First-principles data

Al2O3 film on a cation-terminated (001) In0.5Ga0.5As substrate, As atom (bonded to 2 Ga at 2.52 to 2.58 Å and 2 In at 2.59 to 2.63 Å; 2.0 Å into the In0.5Ga0.5As from the interface) in a stack by HSE (remark: one small model of the interface; the alloy is an ordered stand-in) => ground-state IAO charge of As -0.21 e
AlAs grown pseudomorphically on GaAs(001), As atom (bonded to 4 Ga at 2.46 Å; 9.2 Å into the GaAs from the interface) in a stack by HSE (remark: one small model of the interface) => ground-state IAO charge of As -0.08 e